Simulation summary

crystal	functional	work of separation [J/m²]	shortest distance across [Å]	interface dipole [eV]
CaO (100) on top of BaGeF$_6$ (01$\bar{1}$2), fit 2	r²SCAN+rVV10	0.417	2.24	-1.02
ScAlN$_2$ (010) [wurtzite (10-10)] on top of AgYTe$_2$ (001)	r²SCAN+rVV10	1.45	2.22	-1.92